Within DFT (LDA), hexagonal YAgGe [P6_3/mmc, hexagonal] is found to have a N(E) within ~0.4 eV of EF of 0.384 states/eV per atom.

cubic Lu3InC [Pm-3m, cubic] was studied in DFT (PBEsol), where its formation energy from the elements equals -0.59 eV/atom.